Relaxed structures from a DFT study of interstitial Ta in YAl3N4 (Cm)

They can include metastable forms and reference structures, such as a clean host or a free molecule. Learned potentials proposed many of the starting structures, and made any amorphous part.

A periodic cell (Al27N36TaY9, charge -2, atomic moments summing to 0.7 μB), relaxed in r2SCAN with forces of up to 0.13 eV/Å left:
73
Lattice="0 -9.8123 0 9.1326 0 5.0285 -8.6343 -4.9061 5.0669" pbc="T T T"
N -0.263 -7.904 1.367
N 0.245 -4.851 1.379
N 0.264 -1.478 1.394
N 2.84 -3.245 2.306
Al 1.235 -7.708 2.401
Al 1.792 -4.836 2.401
Al 1.835 -1.603 2.388
Al -1.291 -11.386 2.478
N 3.114 -9.961 2.506
N 2.82 -6.526 2.47
Al -1.315 -4.886 2.48
Al -1.567 -8.096 2.593
Al 4.808 -6.554 2.66
Al 4.737 -3.282 2.657
Al -5.431 -8.251 3.367
N -1.25 -3.218 3.401
N -1.398 -9.784 3.501
N 5.024 -4.907 3.541
N 5.088 -8.167 3.601
N -4.681 -6.597 3.567
N -1.475 -6.434 3.605
N 5.121 -1.712 3.624
N -4.661 -9.897 3.653
N -4.519 -3.307 3.675
Al -5.578 -11.587 3.904
Al -5.574 -4.937 3.887
N 1.093 -11.368 4.145
N 0.891 -8.087 4.157
N 1.047 -4.889 4.161
Al 6.583 -4.892 4.507
Al 0.283 -3.216 4.538
Al 0.175 -9.771 4.565
Y 3.122 -8.211 4.604
Al 6.637 -8.145 4.611
Al 6.671 -1.653 4.575
Al 0.111 -6.457 4.678
Y 3.214 -4.943 4.797
Y 3.261 -1.633 4.796
Y -8.341 -11.347 4.965
Y -8.214 -14.484 5.149
Y -2.936 -9.826 5.08
Y -8.296 -8.065 5.087
Y -2.694 -3.332 5.112
Y -3.085 -6.474 5.168
N 3.387 -9.755 6.149
N 3.358 -6.639 6.11
Ta -5.453 -13.501 6.205
N 3.445 -3.291 6.171
N -2.541 -11.437 6.398
N -2.606 -8.163 6.394
N 6.15 -4.918 6.412
N 6.175 -1.649 6.448
N -0.022 -9.784 6.489
N 6.015 -8.19 6.495
N -2.357 -4.948 6.482
N 0.022 -3.237 6.462
N 0.028 -6.571 6.567
Al 5.107 -6.52 6.826
Al 5.14 -9.889 6.861
Al 5.186 -3.288 6.909
Al -0.833 -11.433 7.144
Al 1.776 -9.834 7.156
Al -0.881 -8.165 7.157
Al 1.808 -6.573 7.197
Al -0.683 -4.902 7.238
Al 1.823 -3.282 7.154
Al -3.53 -4.956 7.873
N 1.928 -11.454 8.042
N 1.876 -4.927 8.065
N 1.923 -8.227 8.18
N -1.19 -11.419 9.027
N -1.11 -8.194 9.086
N -1.136 -4.887 9.127

A periodic cell (Al27N36TaY9, charge -3), relaxed in r2SCAN with forces of up to 0.17 eV/Å left:
73
Lattice="0 -9.8123 0 9.1326 0 5.0285 -8.6343 -4.9061 5.0669" pbc="T T T"
N 0.151 -4.84 1.042
N 0.167 -8.162 1.174
N 0.18 -1.494 1.193
Al 2.029 -8.055 1.689
Al 2.054 -1.625 1.685
Al 1.892 -4.843 1.779
Al -1.54 -8.023 2.048
Al -1.421 -4.827 2.115
Al -1.507 -1.639 2.087
Al 4.503 -6.515 2.482
N -1.536 -9.718 2.866
N -1.307 -6.452 3.014
N -1.25 -3.21 3.062
Ta 0.452 -9.688 3.312
N 1.443 -7.942 3.448
N 1.52 -1.634 3.422
N 4.596 -1.638 3.372
N 4.491 -8.175 3.468
N 4.525 -4.873 3.465
N 1.259 -4.81 3.564
Al 0.368 -6.467 3.813
Al 0.455 -3.098 3.865
N -4.333 -9.801 4.015
N -4.403 -6.53 3.972
N -4.356 -3.241 4.004
N 6.865 -9.813 4.178
N 6.877 -6.54 4.221
N 6.96 -3.3 4.152
Al -5.238 -11.406 4.499
Al -5.257 -8.191 4.464
Al -5.259 -4.874 4.48
Al 6.11 -1.662 4.519
Al 6.035 -8.177 4.57
Al 6.083 -4.89 4.579
Y -2.301 -9.828 5.039
Y -2.397 -6.55 5.023
Y 2.941 -4.888 5.021
Y -2.353 -3.221 5.04
Y 3.114 -11.427 5.083
Y 2.914 -8.25 5.109
Al 0.434 -10.649 5.663
N -5.695 -8.172 6.348
N -5.706 -11.353 6.377
N -2.534 -8.188 6.424
N 3.244 -6.531 6.362
N -2.502 -4.891 6.404
N -5.661 -4.846 6.372
N 3.296 -3.301 6.404
N 5.863 -1.682 6.436
N -2.63 -11.46 6.488
N 3.481 -9.817 6.466
N 5.826 -8.092 6.458
N 5.868 -4.873 6.492
Al 4.978 -6.496 7.101
Al 5.009 -3.271 7.131
Al 5.177 -9.79 7.166
N 0.018 -9.922 7.413
Al -0.983 -8.18 7.446
Al -1.122 -11.581 7.549
Al -4.069 -8.178 7.486
Al -4.035 -4.884 7.509
Al -1.004 -4.94 7.493
N 0.063 -6.553 7.615
N 0.026 -13.132 7.717
Al 1.942 -13.065 7.673
Al 2.091 -9.853 7.686
Al 1.965 -6.524 7.698
N 2.296 -11.458 8.615
N 2.273 -8.197 8.563
N 2.286 -4.896 8.598
Y 0.457 -11.421 9.816
Y 0.491 -8.043 9.845
Y 0.435 -4.823 9.791

A periodic cell (Al27N36TaY9, charge +5), relaxed in HSE06 with forces of up to 0.12 eV/Å left:
73
Lattice="0 -9.8123 0 9.1326 0 5.0285 -8.6343 -4.9061 5.0669" pbc="T T T"
Y 0.071 -6.658 0.174
Y 0.071 -3.113 0.175
N -0.257 -4.886 1.241
N 0.085 -8.334 1.544
N 0.083 -1.434 1.539
Al 1.961 -8.046 1.98
Al 1.426 -4.882 2.014
Al 1.959 -1.715 1.979
Al -1.51 -11.463 2.508
Al -1.51 -8.117 2.511
Al -1.51 -4.885 2.573
Al 0.515 -9.785 3.2
N 4.912 -8.172 3.44
N 4.913 -1.595 3.438
N -1.358 -9.791 3.549
N -1.31 -6.536 3.503
N 5.059 -4.884 3.478
N -1.311 -3.232 3.499
N 1.356 -8.124 3.797
N 1.356 -1.63 3.797
N -4.728 -13.029 3.875
N -4.851 -9.786 3.942
N -4.729 -6.543 3.876
N 1.212 -4.878 3.851
Al -5.743 -11.483 4.202
Al -5.743 -8.09 4.204
Al 0.375 -6.542 4.41
Al -5.521 -4.88 4.399
Al 0.376 -3.216 4.407
Al 6.408 -8.317 4.634
Al 6.408 -1.447 4.633
Y 3.257 -4.885 4.795
Al 6.578 -4.883 4.773
Y 3.238 -8.181 4.928
Y 3.24 -1.589 4.927
Y -8.522 -4.883 5.043
Y -2.829 -12.956 5.058
Y -2.831 -6.617 5.059
Ta -1.441 -9.787 5.527
N -6.265 -11.321 6.154
Y -4.506 -9.788 6.178
N -6.265 -8.254 6.156
N 3.355 -6.485 6.203
N 3.353 -3.284 6.202
N -2.49 -11.165 6.258
N 3.372 -9.791 6.333
N -2.493 -8.411 6.255
N -2.538 -4.881 6.287
N 0.164 -6.464 6.434
N 0.164 -3.298 6.432
N 5.988 -11.406 6.531
N 5.989 -8.17 6.534
N -5.777 -4.881 6.494
N 5.968 -4.881 6.577
N 0.11 -9.787 6.711
Al 4.991 -6.506 7.069
Al -0.841 -4.881 7.055
Al 4.99 -3.257 7.068
Al 5.019 -9.788 7.181
Al 1.923 -6.384 7.324
Al 1.921 -3.383 7.322
Al -0.171 -11.558 7.445
Al 1.935 -9.79 7.413
Al -0.168 -8.017 7.446
Al -3.93 -4.884 7.484
Al -2.971 -11.478 8.017
Al -2.97 -8.101 8.016
N 1.691 -11.497 8.273
N 1.691 -8.083 8.274
N 2.026 -4.883 8.416
N -1.37 -11.511 9.027
N -1.369 -8.067 9.027
N -1.295 -4.881 9.019

A periodic cell (Al27N36TaY9, charge +4, net moment 1 μB), relaxed in HSE06:
73
Lattice="0 -9.8123 0 9.1326 0 5.0285 -8.6343 -4.9061 5.0669" pbc="T T T"
Y 0.071 -6.646 0.149
Y 0.072 -3.126 0.144
N -0.241 -4.886 1.241
N 0.082 -8.332 1.529
N 0.078 -1.442 1.519
Al 1.961 -8.03 1.971
Al 1.487 -4.882 1.974
Al 1.955 -1.731 1.968
Al -1.514 -11.469 2.495
Al -1.515 -8.111 2.498
Al -1.501 -4.884 2.566
Al 0.51 -9.783 3.157
N -1.365 -9.791 3.504
N 4.891 -8.187 3.462
N -1.321 -6.536 3.503
N 5.055 -4.883 3.48
N -1.322 -3.232 3.5
N 4.892 -1.58 3.461
N 1.345 -8.122 3.787
N 1.211 -4.878 3.825
N 1.342 -1.63 3.784
N -4.726 -13.028 3.882
N -4.827 -9.786 3.939
N -4.726 -6.544 3.884
N 7.237 -6.614 3.992
N 7.238 -3.153 3.991
Al -5.736 -11.472 4.231
Al -5.736 -8.101 4.232
Al 0.371 -6.534 4.395
Al -5.521 -4.88 4.396
Al 0.37 -3.225 4.394
Al 6.398 -8.318 4.645
Al 6.398 -1.446 4.645
Y 3.244 -4.884 4.787
Al 6.566 -4.883 4.778
Y 3.215 -8.184 4.942
Y 3.215 -1.584 4.938
Y -8.523 -4.886 5.031
Y -2.831 -12.945 5.08
Y -2.832 -6.628 5.082
Ta -1.398 -9.788 5.484
N -6.261 -11.319 6.147
N -6.261 -8.258 6.15
Y -4.344 -9.789 6.158
N 3.349 -6.479 6.204
N 3.347 -3.287 6.201
N -2.312 -11.239 6.337
N 3.358 -9.792 6.342
N -2.314 -8.336 6.336
N -2.549 -4.881 6.297
N 0.169 -6.452 6.425
N 0.169 -3.31 6.425
N 5.977 -11.406 6.535
N 5.978 -8.17 6.537
N -5.786 -4.881 6.497
N 5.964 -4.881 6.584
N 0.13 -9.787 6.726
Al -0.84 -4.881 7.049
Al 4.982 -6.504 7.077
Al 4.981 -3.258 7.076
Al 5.009 -9.789 7.186
Al 1.909 -6.403 7.331
Al 1.909 -3.364 7.33
Al -0.295 -11.554 7.381
Al 1.909 -9.79 7.429
Al -0.295 -8.021 7.379
Al -3.946 -4.884 7.494
Al -2.995 -11.494 8.031
Al -2.994 -8.084 8.031
N 1.704 -11.5 8.282
N 1.706 -8.079 8.28
N 2.028 -4.883 8.411
N -1.303 -4.882 9.022

A periodic cell (Al27N36TaY9, charge +3), relaxed in HSE06 with forces of up to 0.29 eV/Å left:
73
Lattice="0 -9.8123 0 9.1326 0 5.0285 -8.6343 -4.9061 5.0669" pbc="T T T"
Y 0.171 -3.272 0.136
Y 0.21 -6.749 0.16
N -0.818 -8.556 0.886
N 0.072 -4.972 1.324
N 0.224 -1.414 1.385
Al 0.32 -9.432 2.08
Al 1.786 -4.937 2.066
Al 2.029 -1.66 2.087
Ta 2.617 -8.223 2.196
Al -1.705 -8.082 2.482
Al -1.331 -4.901 2.51
Al -1.346 -1.643 2.466
N 4.493 -8.136 3.227
N -1.034 -9.692 3.422
N 4.734 -1.689 3.439
N -1.187 -6.584 3.454
N 4.926 -4.877 3.534
N -1.203 -3.225 3.453
N 6.879 -9.797 3.793
N -4.683 -13.045 3.926
N 1.324 -11.372 3.938
N 1.268 -4.899 3.91
N -4.567 -9.823 4.038
N 7.169 -6.57 3.997
N -4.639 -6.521 3.974
N 1.518 -8.133 4.142
N 7.377 -3.169 4.064
Al -5.571 -11.419 4.354
Al -5.535 -4.895 4.416
Al 0.429 -3.224 4.437
Al -5.475 -8.172 4.471
Al 0.467 -6.557 4.481
Al 6.259 -1.722 4.55
Al 0.561 -9.728 4.674
Al 6.472 -4.81 4.657
Al 6.738 -8.232 4.912
Y 3.236 -4.856 4.939
Y -2.778 -13.003 5.046
Y 3.227 -11.401 5.041
Y -2.576 -9.811 5.107
Y -2.733 -6.539 5.074
Y 3.496 -8.13 5.211
N -6.172 -11.5 6.238
N -2.434 -4.853 6.266
N 3.41 -3.251 6.321
N -2.302 -11.44 6.409
N 3.339 -9.837 6.448
N -2.503 -8.172 6.433
N 3.361 -6.384 6.369
N -5.697 -4.994 6.354
N 6.055 -11.408 6.545
N -5.827 -8.24 6.535
N 0.242 -3.249 6.458
N 0.158 -9.739 6.567
N 5.758 -8.123 6.615
N 0.15 -6.502 6.556
N 6.07 -4.865 6.592
Al -0.746 -4.832 6.891
Al 5.064 -3.256 7.132
Al -0.606 -11.444 7.151
Al 4.997 -9.845 7.212
Al -0.808 -8.117 7.211
Al 4.992 -6.408 7.187
Al 1.955 -3.252 7.448
Al 1.864 -9.755 7.523
Al -3.976 -8.229 7.535
Al 1.927 -6.514 7.453
Al -3.381 -4.906 7.813
Al -3.156 -11.452 7.989
N 1.901 -11.42 8.42
N 2.022 -8.119 8.508
N 1.998 -4.853 8.452
Y 0.257 -5.271 9.598

A periodic cell (Al27N36TaY9, charge +2, net moment 1 μB), relaxed in HSE06:
73
Lattice="0 -9.8123 0 9.1326 0 5.0285 -8.6343 -4.9061 5.0669" pbc="T T T"
Y 0.125 -3.134 0.119
Y 0.242 -6.637 0.19
N -0.843 -8.322 1.102
N 0.059 -4.842 1.34
N 0.185 -1.301 1.448
Ta 2.69 -8.225 1.891
Al 1.801 -4.864 2.05
Al 1.986 -1.619 2.059
Al 0.324 -9.163 2.319
Al -1.366 -11.388 2.5
Al -1.37 -4.861 2.511
Al -1.838 -8.017 2.584
N 4.553 -8.158 3.166
N -1.127 -9.683 3.505
N -1.3 -6.504 3.525
N 4.921 -4.882 3.522
N -1.238 -3.191 3.47
N 4.879 -1.649 3.468
N -4.664 -13.048 3.938
N 1.324 -11.4 3.949
N 1.299 -8.272 3.862
N -4.656 -6.546 3.885
N 1.255 -4.924 3.902
N -4.631 -9.813 3.962
N 7.179 -6.569 4.003
Al -5.598 -11.417 4.33
Al -5.539 -4.92 4.321
Al -5.506 -8.168 4.436
Al 0.382 -6.563 4.442
Al 0.413 -3.246 4.434
Al 6.472 -4.813 4.644
Al 6.405 -1.692 4.589
Al 0.476 -9.843 4.725
Y 3.23 -4.862 4.927
Y 3.304 -8.174 4.984
Al 6.786 -8.188 5
Y 3.282 -1.612 4.979
Y -2.759 -13.036 5.115
Y -2.7 -9.834 5.117
Y -2.836 -6.491 5.153
N -6.142 -11.324 6.194
N 3.311 -6.49 6.242
N -5.69 -5.108 6.233
N 3.292 -9.819 6.342
N -2.303 -4.858 6.347
N 3.453 -3.243 6.297
N -2.269 -11.435 6.413
N -2.508 -8.181 6.411
N 0.272 -3.264 6.441
N 6.055 -11.393 6.55
N 0.173 -6.588 6.466
N 0.16 -9.764 6.585
N -5.806 -8.182 6.552
N 5.703 -8.135 6.599
N 6.042 -4.877 6.567
Al -0.611 -4.894 6.961
Al 4.942 -9.819 7.147
Al 4.93 -6.452 7.104
Al 5.092 -3.243 7.13
Al -0.583 -11.471 7.174
Al -0.812 -8.15 7.188
Al 1.902 -6.58 7.396
Al 1.979 -3.252 7.393
Al 1.871 -9.771 7.502
Al -3.934 -8.196 7.569
Al -3.2 -4.867 7.907
Al -3.138 -11.464 7.99
N 2.036 -4.919 8.277
N 1.889 -11.445 8.375
N 1.995 -8.151 8.501
N -1.536 -14.685 8.97
N -1.267 -8.134 9.101
Y 0.567 -4.891 9.83

A periodic cell (Al27N36TaY9, net moment 1 μB), relaxed in HSE06 with forces of up to 0.17 eV/Å left:
73
Lattice="0 -9.8123 0 9.1326 0 5.0285 -8.6343 -4.9061 5.0669" pbc="T T T"
Y 0.018 -9.756 0.011
N 0.17 -1.652 1.289
N 0.349 -8.114 1.461
N 0.348 -4.998 1.458
Al 2.304 -8.297 1.702
Al 2.306 -4.814 1.7
Al 1.881 -1.651 2.037
Al -1.341 -1.653 2.413
Al -1.331 -8.231 2.478
Al -1.332 -4.885 2.477
Ta 0.972 -6.552 2.812
N -1.236 -9.866 3.415
N 4.742 -8.222 3.364
N 4.742 -4.896 3.365
N -1.236 -3.252 3.416
N 4.75 -1.653 3.422
N -1.191 -6.559 3.465
N -4.59 -9.795 3.835
N -4.669 -6.552 3.776
N -4.591 -3.312 3.835
N 1.286 -1.65 3.947
N 7.184 -9.798 4.017
N 7.189 -6.556 3.971
N 7.186 -3.316 4.014
Al -5.479 -11.46 4.214
Al -5.493 -8.175 4.312
Al -5.494 -4.933 4.313
Al 6.302 -8.179 4.477
N 0.84 -8.065 4.491
N 0.837 -5.051 4.493
Al 6.302 -4.934 4.476
Al 6.341 -1.651 4.488
Al 0.3 -9.828 4.581
Al 0.299 -3.286 4.581
Y 3.022 -8.146 4.813
Y 3.021 -4.965 4.812
Y -2.729 -9.826 5.037
Y -2.843 -6.56 4.971
Y -2.731 -3.291 5.037
Y 3.236 -1.651 5.02
Y -8.616 -8.264 5.074
Al 0.112 -6.559 5.185
N -5.712 -11.463 6.146
N 3.334 -9.75 6.268
N -2.501 -8.151 6.337
N 3.309 -6.555 6.251
N -2.503 -4.968 6.336
N 3.333 -3.362 6.27
N -2.581 -11.465 6.367
N -5.641 -8.065 6.354
N -5.645 -5.046 6.356
N 6.002 -1.651 6.449
N 6.082 -8.176 6.473
N 6.082 -4.937 6.473
N 0.036 -13.051 6.604
N 0.036 -9.875 6.602
Al 5.053 -9.781 7.013
N 0.026 -6.556 6.999
Al 5.032 -6.555 6.976
Al 5.051 -3.33 7.014
Al -0.914 -11.463 7.177
Al -0.891 -8.237 7.251
Al -0.892 -4.877 7.252
Al 1.86 -9.807 7.406
Al 1.859 -3.306 7.408
Al -4.053 -11.465 7.5
Al -3.92 -8.156 7.503
Al 1.92 -6.556 7.528
Al -3.921 -4.963 7.503
N 2.017 -11.459 8.338
N 1.991 -8.22 8.479
N 1.99 -4.892 8.48
Y 0.55 -11.463 9.965

A periodic cell (Al27N36TaY9, charge -2, net moment 1 μB), relaxed in HSE06 with forces of up to 0.16 eV/Å left:
73
Lattice="0 -9.8123 0 9.1326 0 5.0285 -8.6343 -4.9061 5.0669" pbc="T T T"
N -0.457 -8.15 1.335
N 0.166 -4.977 1.345
N 0.254 -1.527 1.379
Al 2.018 -1.597 2.048
Al 1.879 -5.001 2.156
Al -1.334 -11.386 2.435
Al 1.002 -8.084 2.397
Al -1.321 -4.931 2.488
Al -1.695 -8.163 2.607
N 3.179 -6.355 2.651
Al 5.188 -6.502 2.863
N -1.203 -3.219 3.369
N 4.872 -1.633 3.44
N 4.982 -8.289 3.511
N -1.407 -9.862 3.562
N -1.414 -6.484 3.579
N 5.054 -4.754 3.571
N -4.682 -9.795 3.719
N -4.703 -6.606 3.731
N -4.548 -3.318 3.863
N 1.318 -11.37 3.955
N 1.131 -4.885 3.998
Al -5.599 -11.432 4.09
Al -5.53 -8.213 4.232
N 0.853 -8.132 4.202
Al -5.478 -4.954 4.267
Al 0.395 -3.221 4.43
Al 6.479 -1.62 4.48
Al 0.222 -9.837 4.59
Al 6.527 -8.241 4.619
Y 3.075 -8.132 4.639
Al 0.185 -6.447 4.648
Al 6.554 -4.822 4.599
Y 3.225 -4.948 4.774
Y -8.391 -11.503 5.033
Y 3.286 -1.646 4.979
Y -8.399 -14.617 5.089
Y -2.623 -13.061 5.066
Y -2.96 -9.877 5.145
Y -8.452 -8.146 5.146
Y -2.972 -6.493 5.13
N 3.31 -9.707 6.143
N 3.314 -6.577 6.134
N 3.442 -3.349 6.249
N -5.343 -5.164 6.262
Ta -5.508 -12.638 6.372
N -2.386 -11.453 6.436
N -2.511 -8.172 6.357
N -2.354 -4.894 6.374
N 0.157 -3.272 6.444
N 6.043 -1.611 6.428
N 0.087 -9.79 6.531
N 5.904 -8.167 6.494
N 6.106 -4.92 6.504
N -5.754 -8.232 6.581
N 0.124 -6.526 6.585
Al 4.988 -9.763 6.951
Al 4.99 -6.553 6.958
Al 5.128 -3.311 7.033
Al -0.816 -8.155 7.149
Al -0.69 -11.45 7.164
Al -0.722 -4.898 7.177
Al 1.859 -9.763 7.297
Al 1.917 -3.324 7.305
Al 1.91 -6.564 7.362
Al -3.771 -4.937 7.524
Al -3.898 -8.173 7.57
N 1.929 -11.441 8.119
N 2.035 -4.936 8.319
N 1.966 -8.193 8.388
N -1.362 -11.447 9.031
N -1.21 -8.12 9.063
N -1.217 -4.926 9.059

A periodic cell (Al27N36TaY9, charge -3), relaxed in HSE06 with forces of up to 0.28 eV/Å left:
73
Lattice="0 -9.8123 0 9.1326 0 5.0285 -8.6343 -4.9061 5.0669" pbc="T T T"
N -0.534 -8.169 1.315
N 0.119 -4.949 1.329
N 0.263 -1.514 1.394
Al 2.032 -1.602 2.049
Al 1.861 -5.132 2.128
Al -1.336 -11.376 2.44
Al 0.95 -8.072 2.364
Al -1.337 -4.924 2.486
Al -1.727 -8.161 2.621
N 3.249 -6.349 2.743
Al 5.219 -6.506 2.903
N -1.213 -3.211 3.377
N 4.894 -1.638 3.447
N 5.01 -8.306 3.531
N -1.436 -9.868 3.585
N -1.447 -6.479 3.586
N 5.087 -4.731 3.578
N -4.691 -9.795 3.713
N -4.733 -6.577 3.734
N -4.52 -3.32 3.825
N 1.316 -11.382 3.962
N 1.113 -4.914 3.987
Al -5.603 -11.46 4.106
Al -5.531 -8.206 4.231
N 0.836 -8.146 4.184
Al -5.51 -4.893 4.283
Al 0.393 -3.239 4.418
Al 6.499 -1.618 4.479
Al 0.21 -9.842 4.589
Y 3.069 -8.119 4.61
Al 0.167 -6.463 4.635
Al 6.585 -4.821 4.606
Al 6.562 -8.243 4.65
Y 3.221 -4.944 4.739
Y 3.291 -1.639 4.967
Y -8.376 -14.612 5.084
Y -2.64 -13.048 5.067
Y -8.333 -11.525 5.057
Y -3.01 -6.482 5.14
Y -2.998 -9.885 5.173
Y -8.431 -8.135 5.152
N 3.305 -9.698 6.124
N 3.306 -6.569 6.111
N 3.445 -3.343 6.224
N -2.504 -8.167 6.349
N -5.29 -5.179 6.299
Ta -5.535 -12.633 6.424
N -2.34 -4.886 6.367
N 0.166 -3.274 6.435
N 6.047 -1.605 6.419
N -2.371 -11.455 6.454
N 0.089 -9.79 6.529
N 5.874 -8.158 6.509
N 6.097 -4.919 6.499
N -5.74 -8.243 6.563
N 0.122 -6.534 6.573
Al 4.97 -9.759 6.95
Al 4.967 -6.538 6.96
Al 5.127 -3.308 7.013
Al -0.811 -8.156 7.148
Al -0.675 -11.453 7.177
Al -0.708 -4.898 7.173
Al 1.866 -9.758 7.29
Al 1.912 -6.564 7.346
Al 1.927 -3.317 7.294
Al -3.739 -4.938 7.545
Al -3.889 -8.169 7.569
N 1.932 -11.431 8.1
N 2.023 -4.939 8.286
N 1.969 -8.189 8.376
N -1.347 -11.449 9.042
N -1.187 -8.113 9.064
N -1.205 -4.929 9.05

A periodic cell (Al27N36TaY9, charge +1, net moment 2 μB), relaxed in HSE06 with forces of up to 0.16 eV/Å left:
73
Lattice="0 -9.8123 0 9.1326 0 5.0285 -8.6343 -4.9061 5.0669" pbc="T T T"
Y 0.003 -3.348 0.004
N 0.166 -1.652 1.284
N 0.352 -8.115 1.435
N 0.348 -5 1.436
Al 2.265 -8.317 1.601
Al 2.279 -4.797 1.664
Al 1.872 -1.653 2.042
Al -1.339 -1.651 2.414
Al -1.33 -8.231 2.462
Al -1.332 -4.879 2.464
Ta 0.991 -6.549 2.803
N -1.223 -9.853 3.406
N 4.698 -8.216 3.354
N -1.155 -6.558 3.435
N 4.711 -4.899 3.356
N -1.227 -3.256 3.409
N 4.736 -1.653 3.424
N -4.65 -6.555 3.795
N -4.601 -9.805 3.865
N 7.154 -6.557 3.949
N -4.605 -3.308 3.859
N 1.286 -1.65 3.945
N 7.165 -9.795 4.005
N 7.172 -3.317 4.009
Al -5.483 -11.463 4.249
Al -5.49 -8.169 4.325
Al -5.492 -4.945 4.32
N 0.915 -8.067 4.429
Al 6.278 -8.183 4.466
N 0.88 -5.046 4.456
Al 6.282 -4.928 4.47
Al 6.324 -1.651 4.488
Al 0.317 -9.828 4.566
Al 0.308 -3.282 4.573
Y 3.062 -8.158 4.881
Y 3.04 -4.951 4.853
Y -2.719 -9.821 5.028
Y 9.125 -9.771 5.03
Y -2.801 -6.557 4.957
Y -2.725 -3.296 5.026
Y 3.229 -1.651 5.027
Al 0.167 -6.562 5.174
N -5.713 -11.473 6.24
N -2.564 -11.465 6.347
N 3.338 -9.763 6.298
N -2.509 -8.15 6.334
N 3.312 -6.548 6.279
N -2.515 -4.966 6.334
N 3.332 -3.354 6.293
N -5.653 -8.062 6.364
N -5.656 -5.054 6.368
N 6.075 -8.178 6.47
N 6.077 -4.933 6.474
N 6.003 -1.65 6.459
N 0.046 -13.059 6.6
N 0.047 -9.863 6.591
Al 5.057 -9.794 7.035
N 0.027 -6.56 6.977
Al 5.04 -6.552 6.991
Al 5.052 -3.32 7.031
Al -0.902 -11.462 7.157
Al -0.901 -8.237 7.249
Al -0.902 -4.878 7.243
Al 1.859 -9.808 7.428
Al 1.858 -3.306 7.429
Al -3.991 -11.463 7.501
Al -3.933 -8.15 7.494
Al 1.917 -6.556 7.546
Al -3.938 -4.968 7.495
N 2.005 -11.458 8.383
N 1.991 -8.217 8.492
N 1.986 -4.897 8.495
Y 0.496 -11.464 9.964

A periodic cell (Al27N36TaY9, charge +1), relaxed in HSE06 with forces of up to 0.13 eV/Å left:
73
Lattice="0 -9.8123 0 9.1326 0 5.0285 -8.6343 -4.9061 5.0669" pbc="T T T"
Y 0.017 -9.762 0.042
Y 0.016 -3.349 0.038
N 0.181 -1.651 1.293
N 0.328 -8.045 1.447
N 0.326 -5.065 1.444
Al 2.331 -8.267 1.697
Al 2.336 -4.846 1.694
Al 1.894 -1.651 2.047
Al -1.345 -1.652 2.414
Al -1.367 -8.215 2.481
Al -1.37 -4.899 2.479
Ta 0.943 -6.552 2.847
N -1.225 -9.856 3.401
N 4.736 -8.213 3.367
N 4.735 -4.905 3.369
N -1.226 -3.26 3.401
N 4.758 -1.652 3.425
N -1.224 -6.558 3.491
N -4.587 -9.791 3.834
N -4.7 -6.552 3.774
N -4.587 -3.316 3.832
N 1.29 -1.651 3.944
N 7.202 -9.788 4.03
N 7.202 -6.559 3.966
N 7.201 -3.327 4.028
Al -5.459 -11.461 4.201
Al -5.503 -8.182 4.31
Al -5.505 -4.925 4.312
N 0.833 -8.042 4.446
N 0.827 -5.074 4.447
Al 6.296 -8.176 4.48
Al 6.299 -4.94 4.479
Al 6.347 -1.651 4.493
Al 0.305 -9.825 4.575
Al 0.302 -3.289 4.576
Y 3.024 -8.153 4.824
Y 3.021 -4.957 4.824
Y -2.719 -9.821 5.029
Y -2.887 -6.56 4.992
Y -2.721 -3.296 5.029
Y 3.237 -1.652 5.024
Al 0.057 -6.561 5.186
N -5.686 -11.464 6.144
N 3.291 -6.556 6.245
N 3.338 -9.744 6.264
N -2.493 -8.155 6.346
N -2.495 -4.964 6.344
N 3.337 -3.369 6.266
N -2.555 -11.465 6.353
N -5.647 -8.078 6.364
N -5.652 -5.035 6.367
N 6.071 -8.17 6.468
N 6.07 -4.944 6.468
N 6.006 -1.65 6.45
N 0.052 -13.059 6.592
N 0.05 -9.868 6.588
Al 5.055 -9.78 7.012
N 0.028 -6.556 6.997
Al 5.014 -6.556 6.978
Al 5.055 -3.332 7.012
Al -0.894 -11.464 7.161
Al -0.883 -8.243 7.263
Al -0.885 -4.873 7.262
Al 1.866 -9.803 7.399
Al 1.867 -3.308 7.402
Al -4.001 -11.465 7.495
Al -3.912 -8.159 7.51
Al 1.915 -6.557 7.539
Al -3.914 -4.958 7.509
N 2.034 -11.459 8.328
N 1.969 -8.23 8.494
N 1.968 -4.882 8.495
Y 0.57 -11.462 9.938
